Formula  System  Theory  Remark  Result
N$_2$ on 1 ML H-capped Si(110) (one H atop each top Si)  adsorbed without dissociation, 0.80/nm²  rev-vdW-DF2//r2SCAN+rVV10  not checked against measurements  adsorption energy (negative if bound) -0.08 eV
XeF$_2$ on hydroxylated monoclinic HfO$_2$($\bar{1}$11) with 2.3 terminal and 2.3 bridging OH per nm²  adsorbed without dissociation, 0.76/nm²  HSE06-D3//r2SCAN+rVV10  not checked against measurements; at best metastable, as a reacted form is lower in r2SCAN+rVV10  adsorption energy (negative if bound) -1.00 eV
MoCl$_5$ adsorbed on the Ru(0001)(2×2)-O surface with O in hcp hollows at 1/4 ML  adsorbed without dissociation, 0.99/nm²  rev-vdW-DF2  not checked against measurements; at best metastable, as a reacted form is lower in r2SCAN+rVV10  adsorption energy (negative if bound) -3.67 eV
TiCl$_4$(ads) on a-Ta$_2$O$_5$, OH site density 4.7 /nm²  adsorbed without dissociation, 0.79/nm²  r2SCAN+rVV10  not checked against measurements; distant slab atoms move, so it may depend on the cell's size; one small patch, and a learned potential made the glass; the surface is metastable, as it has a lower form  adsorption energy (negative if bound) -1.50 eV
Zr(NEtMe)4 adsorbed on Mo(110), with half a layer of O in threefold hollows (2×1)  adsorbed without dissociation, 0.55/nm²  r2SCAN+rVV10  not checked against measurements; at best metastable, as a reacted form is lower in r2SCAN+rVV10  adsorption energy (negative if bound) -2.49 eV
B$_2$H$_6$(ads) on a-InGaZnO$_4$, OH site density 6.9 /nm²  adsorbed without dissociation, 0.86/nm²  rev-vdW-DF2//r2SCAN+rVV10  not checked against measurements; one small patch, and a learned potential made the glass; the surface is metastable, as it has a lower form; at best metastable, as a reacted form is lower in r2SCAN+rVV10  adsorption energy (negative if bound) -0.39 eV
SiH$_2$Br$_2$ adsorbed on the bare (111) facet of Cu  adsorbed without dissociation, 1.14/nm²  vdW-DF2  the same calculation in r2SCAN+rVV10 missed its lab check; at best metastable, as a reacted form is lower in r2SCAN+rVV10  adsorption energy (negative if bound) -0.32 eV
HMe-amd adsorbed on Si-terminated MnP-type RhSi(011) (axes b < a < c)  HMe-amd: N,N'-dimethylacetamidine  RPBE//rev-vdW-DF2  the same calculation in rev-vdW-DF2 missed its lab check  adsorption energy E$_{ads}$ (negative = bound) -1.05 eV; ΔE$_f$ (vs. CH$_4$(g), NH$_3$(g), H$_2$(g)) 4.27 eV
AlCl3 adsorbed on a free monolayer of WSe2  coverage 0.66 per nm², intact  RPBE-D3//r2SCAN+rVV10  not checked against measurements; counts from the monomer, though the vapour can be largely dimers  adsorption energy (negative if bound) -0.86 eV
HfCp2Cl2 adsorbed on amorphous SiO2 with 4.1 OH per nm²  adsorbed without dissociation, 0.69/nm²  ωB97M-V//r2SCAN+rVV10  the same calculation in r2SCAN+rVV10 missed its lab check; one small patch, and a learned potential made the glass; the surface is metastable, as it has a lower form  adsorption energy (negative if bound) -1.34 eV
AlMe2(OiPr) adsorbed on Si0.5Ge0.5(100)-(2×1), with one Cl on each dimer atom  coverage 0.82 per nm², intact  r2SCAN+rVV10  not checked against measurements; one random arrangement of the alloy; counts from the monomer, though the vapour can be largely dimers; at best metastable, as a reacted form is lower in r2SCAN+rVV10  adsorption energy (negative if bound) -0.52 eV
Si$_2$H$_6$ on the (111) surface of rhodium precovered with 4.0 chlorine atoms per nm²  slab cell with a surface area of 1.01 nm²  rev-vdW-DF2  this method missed its lab check on clean surfaces; it may split as it lands  adsorption energy E$_{ads}$ (negative = bound) -0.65 eV
HNEt2 adsorbed on bare Ge(100), with buckled dimers (p(2×2))  adsorbed without dissociation, 0.78/nm²  r2SCAN+rVV10  this method missed its lab check  adsorption energy (negative if bound) -1.63 eV
H$_2$O$_2$ on substrate-free monolayer h-BN  adsorbed without dissociation, 0.74/nm²  rev-vdW-DF2//r2SCAN+rVV10  not checked against measurements  adsorption energy (negative if bound) -0.20 eV
CH$_2$CO on Ir(211)  -  r2SCAN+rVV10//rev-vdW-DF2  the same calculation in rev-vdW-DF2 missed its lab check  adsorption energy E$_{ads}$ (negative = bound) -2.44 eV; ΔE$_f$ (vs. CH$_4$(g), H$_2$O(g), H$_2$(g)) 1.85 eV
AlMe3 adsorbed on bare zinc-blende ZnS(110)  coverage 0.82 per nm², intact  r2SCAN+rVV10  this method missed its lab check; counts from the monomer, though the vapour can be largely dimers  adsorption energy (negative if bound) -1.22 eV
C$_2$H$_6$* on the N-terminated ε-TaN(10$\bar{1}$1) surface  -  rev-vdW-DF2  this method missed its lab check  adsorption energy E$_{ads}$ (negative = bound) -0.58 eV; formation energy (reference species: CH$_4$(g), H$_2$(g)) 0.14 eV
NH3 adsorbed on bare IrO2(110)  coverage 0.83 per nm², intact  r2SCAN+rVV10  this method missed its lab check; the thin slab distorts  adsorption energy (negative if bound) -2.64 eV
H2 adsorbed on Ni(111)  -  r2SCAN+rVV10//rev-vdW-DF2  the same calculation in rev-vdW-DF2 missed its lab check  adsorption energy E$_{ads}$ (negative = bound) -0.35 eV
XeF$_2$ adsorbate on a hydroxylated α-Al$_2$O$_3$(0001) surface with a bridging OH coverage of 15.3 per nm²  adsorbed without dissociation, 0.73/nm²  r2SCAN+rVV10  not checked against measurements  adsorption energy (negative if bound) -0.56 eV
acetone adsorbed on bare CoSi2(111), ending in a Si-Co-Si trilayer  adsorbed without dissociation, 0.91/nm²  vdW-DF2  not checked against measurements; a bond of the surface opens  adsorption energy (negative if bound) -0.77 eV
CoCp2 adsorbed on bare anatase TiO2(101)  coverage 0.86 per nm², intact  rev-vdW-DF2//r2SCAN+rVV10  not checked against measurements; the gap nearly closes, so it's sensitive to the cell and method  adsorption energy (negative if bound) -1.24 eV
SiBrI$_3$ adspecies on the Si termination of NbSi$_2$(10$\bar{1}$2)  -  RPBE//rev-vdW-DF2  the same calculation in rev-vdW-DF2 missed its lab check  adsorption energy E$_{ads}$ (negative = bound) 0.31 eV; E$_{form}$ using HBr, SiH$_4$, HI and H$_2$ gases as references -2.08 eV
SiH2Cl2 adsorbed on Si-terminated C54-TiSi2(111) precovered with 8.8 Br per nm²  1.36 nm² cell  RPBE//rev-vdW-DF2  the same calculation in rev-vdW-DF2 missed its lab check on clean surfaces; the surface itself rearranges; the layer rearranges into a lower form than its reference; the search may have missed a lower arrangement of the layer; may include a further rebuilding of the surface; the layer is metastable  adsorption energy E$_{ads}$ (negative = bound) 0.15 eV